First-principles data

Task: estimate the DFT (r2SCAN) result for CaSn3F12 (P1).
Answer: net magnetization 0.0 Bohr magnetons per atom